formula; case; functional; remark; result
bare Si(100)-p(2×2), buckled-dimer reconstruction; reaction SiMe3Cl → SiMe3* + Cl* (dissociative adsorption), A = 1.18 nm² per surface cell; HSE06-D3(BJ)//r2SCAN+rVV10; r2SCAN+rVV10 missed its lab check on barriers; "activation energy from the adsorbed state 0.34 eV; ETS relative to separated reactants -0.49 eV; activation energy of the reverse reaction 1.95 eV; overall barrier height, largest energy difference between any state and a later, higher one 0.34 eV"
hydroxylated monoclinic HfO2(-111), with 2.3 terminal OH and 2.3 bridging OH per nm²; reaction OH* + aniline → NHPh* + H2O, 1.31 nm² cell; ωB97M-V//r2SCAN+rVV10; "r2SCAN+rVV10 missed its lab check on barriers; a lower path may exist; an unconfirmed saddle"; "activation barrier from the adsorbed state 1.32 eV; ETS relative to the separated reactants -0.50 eV"
a-Al2O3 with an OH site density of 7.2 sites/nm²; "reaction Mo(C6H6)2 → Mo(C6H6)* + C6H6 at a full inhibitor layer of aniline (bound by aniline + OH* → C6H6N* + H2O; 4.5 per nm²), less one molecule per cell,, A = 1.11 nm² per cell"; optB88-vdW//r2SCAN+rVV10; "not checked against measurements; from a constrained structure, not a true saddle; one patch of a glass that a learned potential made; the constraint may raise the top; the slab has a lower form"; activation barrier from the adsorbed state 4.99 eV
AlN(0001) with 3/4 ML NH2 and 1/4 ML NH3 on the top-layer Al atoms; reaction N-H* + Ru(PhEt)(Et-chd) → N-Ru(PhEt)(Et-chd·H)* (Ru(PhEt)(Et-chd) = (1-ethyl-1,4-cyclohexadiene)(ethylbenzene)ruthenium), A = 1.00 nm² per cell; optB88-vdW//r2SCAN+rVV10; "r2SCAN+rVV10 missed its lab check on barriers; a lower path may exist; crowded by its periodic images; the polar slab has an unscreened field"; activation barrier from the adsorbed state 2.73 eV
NH2/OH/NH-terminated amorphous Si2N2O (1.7, 3.4 and 3.4 groups/nm², respectively); reaction O-H* + Si2H6 → O-SiH2(SiH3)* + H2, A = 1.18 nm² per cell; HSE06-D3(BJ)//r2SCAN+rVV10; "r2SCAN+rVV10 missed its lab check on barriers; its edge-sharing tetrahedra may be unusually reactive; one patch of a glass that a learned potential made; the slab has a lower form"; "activation barrier from the adsorbed state 1.46 eV; ETS relative to the separated reactants 0.87 eV"
hydroxylated β-Ga2O3(010), with 5.8 terminal OH and 5.8 bridging OH per nm²; reaction O-H* + Sn(tBu)(NMe2)3 → O-Sn(tBu)(NMe2)2* + HNMe2 (first ligand exchange), 1.37 nm² cell; RPBE//r2SCAN+rVV10; "r2SCAN+rVV10 missed its lab check on barriers; other bonds change too"; "activation energy from the adsorbed state 0.15 eV; ETS relative to separated reactants 0.54 eV; reverse reaction barrier relative to the adsorbed product state -0.36 eV"
OH-terminated α-cristobalite SiO2(101), 4.9 single SiOH/nm²; "reaction O-Si(nPr)(OMe)2* + H2O → O-Si(nPr)(OH)(OMe)* + MeOH (co-reactant's ligand exchange; following O-H* + Si(nPr)(OMe)3 → O-Si(nPr)(OMe)2* + MeOH; the grafted Si is bonded to one O of the surface), A = 1.63 nm² per surface cell"; r2SCAN+rVV10; "this method missed its lab check on barriers; a higher saddle may lie on the way"; "activation energy from the adsorbed state 1.30 eV; ETS relative to separated reactants 0.55 eV; reverse reaction barrier relative to the adsorbed product state 1.06 eV"
H-covered InN(0001)-2×2 with N adatoms; reaction H(g) + H* → H2(g) (abstraction by a radical) at a surface N adatom, 1.30 nm² cell; rev-vdW-DF2//r2SCAN+rVV10; r2SCAN+rVV10 missed its lab check on barriers; "activation energy from the adsorbed state 0.09 eV; ETS relative to separated reactants 0.02 eV; reverse reaction barrier relative to the adsorbed product state 0.11 eV; effective energy barrier including the desorption step (largest climb from any state to any later state) 0.09 eV"
adsorbate-free Ge(001)-(2×1); "reaction C2H2(g) → C2H2* (addition to dangling bonds; one C atom bonds to each site) at the two atoms of one dimer (bare Ge and bare Ge), A = 2.56 nm² per surface cell"; r2SCAN+rVV10; this method missed its lab check on barriers; "activation energy from the adsorbed state 0.20 eV; ETS relative to separated reactants -0.33 eV; activation energy of the reverse reaction 1.70 eV"
bare (100) face of TiN; "reaction MeSH → SMe* + H* (by S-H scission, on the surface's metal atoms; MeSH = methanethiol), A = 1.16 nm² per cell"; rev-vdW-DF2//r2SCAN+rVV10; "r2SCAN+rVV10 missed its lab check on barriers; a structure isn't fully relaxed"; "activation barrier from the adsorbed state 0.63 eV; ETS relative to the separated reactants -0.09 eV"
W(110) (clean surface); "reaction [C5H7O2]* + MoF6 → F* + [C5H7O2]MoF5* at a full inhibitor layer of acetylacetone (enol) (bound by Hacac → C5H7O2* + ½ H2; 2.7 per nm²), A = 1.48 nm² per cell"; r2SCAN+rVV10; "not checked against measurements; from a constrained structure, not a true saddle; its electronic state is in doubt; the adsorbed precursor is ionized, so this holds only at about one per cell"; activation barrier from the adsorbed state 0.90 eV
β-Si3N4(0001) with 6.0 OH and 6.0 NH per nm²; reaction OH* + AcOH → OAc* + H2O (AcOH = acetic acid), 1.50 nm² cell; rev-vdW-DF2//r2SCAN+rVV10; "r2SCAN+rVV10 missed its lab check on barriers; the slab has a lower form"; "activation barrier from the adsorbed state 1.71 eV; ETS relative to the separated reactants 0.98 eV"
H/Si(001)-(2×1), H-covered everywhere but the reaction site; reaction Cl* + H* → HCl(g) (recombinative desorption) at the two atoms of one dimer (Si-Cl and Ge-H), A = 2.36 nm² per surface cell; RPBE//r2SCAN+rVV10; "r2SCAN+rVV10 missed its lab check on barriers; no saddle was found"; energy barrier 2.05 eV
Mo(110) (clean surface); "reaction BuPO3H2 → O2P(OH)Bu* + H* (by O-H scission; BuPO3H2 = butylphosphonic acid), A = 1.12 nm² per cell"; rev-vdW-DF2//r2SCAN+rVV10; r2SCAN+rVV10 missed its lab check on barriers; "activation barrier from the adsorbed state 0.13 eV; ETS relative to the separated reactants -1.63 eV"
amorphous WO3 with 4.1 OH per nm² (a model of tungsten's native oxide); reaction HfI4 → HfI3* + I*, 1.46 nm² cell; optB88-vdW//r2SCAN+rVV10; "r2SCAN+rVV10 missed its lab check on barriers; from a constrained structure, not a true saddle; one patch of a glass that a learned potential made"; "activation barrier from the adsorbed state 0.26 eV; ETS relative to the separated reactants -1.09 eV"
otherwise H-terminated GaN(0001); "reaction CH3* + H* → CH2* + H2(g) (elimination from an adsorbed fragment; the group's H leaves with the other site's H) at two neighbouring top atoms (Ga-CH3 and Ga-H), θ_H = 0.75 ML, cell area 1.05 nm²"; ωB97M-V//r2SCAN+rVV10; not checked against measurements; "energy barrier 2.68 eV; reverse reaction barrier relative to the adsorbed product state 0.76 eV"
otherwise H-passivated 4H-SiC(000-1) surface with bilayer-high steps; "reaction PH3(g) → PH2* + H* (dissociative adsorption; PH2 goes to the Si atom and H to the C atom) at an atom of a step's edge and the lower terrace's nearest (bare Si and bare C), A = 2.62 nm² per surface cell"; HSE06-D3(BJ)//r2SCAN+rVV10; r2SCAN+rVV10 missed its lab check on barriers; "activation energy from the adsorbed state 0.21 eV; ETS relative to separated reactants -1.46 eV; activation energy of the reverse reaction 2.53 eV"
Ir(111) (clean surface); reaction MoOCl4 → MoOCl3* + Cl*, A = 1.02 nm² per cell; optB88-vdW//r2SCAN+rVV10; "r2SCAN+rVV10 missed its lab check on barriers; a lower, reacted state exists; other bonds change too; the adsorbed molecule has a nearly broken bond"; activation barrier from the adsorbed state 0.15 eV
clean Co(0001) slab; etch step ClF3(g) → Cl (on 3 Co) + 3 F (each on 3 Co) (ClF3 breaking its Cl-F bond), surface area of 0.84 nm² per cell; r2SCAN+rVV10; "not checked against measurements; no saddle was found"; ΔE‡ relative to the initial state 0.00 eV
β-phase ZrF4(100); ligand transfer F* + SiCl4 → Cl* + SiFCl3, which hands Cl to a top Zr atom (originally bonded to 6 F), surface area of 1.54 nm² per cell; r2SCAN+rVV10; this method missed its lab check on barriers; "activation energy from the adsorbed state 0.84 eV; transition state energy with respect to the separated reactants 0.28 eV; activation energy of the reverse reaction, measured from the adsorbed products 1.00 eV; overall activation barrier including product desorption (maximum energy increase from any state to a subsequent one) 0.84 eV"
Ru(0001) (clean surface); "reaction Hacac → C5H7O2* + H* (by C-H scission; Hacac = acetylacetone (enol)), A = 1.01 nm² per cell"; r2SCAN+rVV10; this method missed its lab check on barriers; "activation barrier from the adsorbed state 0.03 eV; ETS relative to the separated reactants -2.13 eV"
Al(111) with 0.9 Br per nm² on its terrace; etch step *AlBr2 + *Br → AlBr3(g) (the Al is an adatom, and takes Br from the terrace), 1.10 nm² cell; rev-vdW-DF2//r2SCAN+rVV10; not checked against measurements; "ΔE‡ relative to the initial state 0.04 eV; activation energy of the reverse reaction, measured from the adsorbed products 0.28 eV; overall activation barrier including product desorption (maximum energy increase from any state to a subsequent one) 1.44 eV"
(0001) facet of LaF3; ligand transfer F* + Sn(acac)2 → acac* + SnF(acac), which hands acac to a top La atom (originally bonded to 9 F), surface area of 1.33 nm² per cell; ωB97M-V//r2SCAN+rVV10; "r2SCAN+rVV10 missed its lab check on barriers; a higher saddle may lie on the way; a lower path may exist; the saddle covers only a later part of the step"; "activation energy from the adsorbed state 0.73 eV; transition state energy with respect to the separated reactants -0.89 eV"
adsorbate-free GaN(10-10); reaction Be (adatom) + Ga (top layer) → Be (top layer) + Ga (adatom) (an adatom's exchange into the top layer), A = 1.32 nm² per surface cell; HSE06-D3(BJ)//r2SCAN+rVV10; not checked against measurements; "energy barrier 0.49 eV; activation energy of the reverse reaction 2.49 eV"